DFT results

Measurements on bulk BaS (NaCl type, Fm-3m) find a band gap of 3.81 eV (single crystal, 2 K, indirect, X conduction band to Γ valence band).
Q: What does PBEsol give for a (110) slab of NaCl-type barium sulphide (6.7 Å film)?
A: The computed band gap is 1.12 eV.